{"formula": "Pd4Zr2HfAs4", "sg": "No. 6", "xc": "HSE06+SOC", "undoped Seebeck coefficient (third, 300 K) [μV/K]": -10, "undoped Seebeck coefficient (third, 600 K) [μV/K]": -9, "undoped Seebeck coefficient (third, 900 K) [μV/K]": -6}